{"formula": "EtCOOH adsorbed on amorphous SiO2 with 4.1 F per nm²", "case": "molecular adsorption, coverage 0.69 nm⁻²", "xc": "ωB97M-V//r2SCAN+rVV10", "remark": "not checked against measurements; one small patch, and a learned potential made the glass; the surface is metastable, as it has a lower form", "ΔE_ads (negative means binding) [eV]": -0.78}